Cu1 La1 P1 (P6₃/mmc) was studied in PET-OMAD-S (machine-learned potential), where its frequency of the lowest Γ-point optical mode (negative values denote imaginary frequencies) equals 105.5 cm-1.